Simulation summary

| compound | space group | system | method | density of states within about 0.4 eV of the Fermi level [states/eV per atom] |
|---|---|---|---|---|
| NbRh$_3$ | Pm$\bar{3}$m | Na replacing Nb, doped with 25% sodium | LDA | 0.835 |
| NbPtGe | Pnma | - | HSE06 | 0.417 |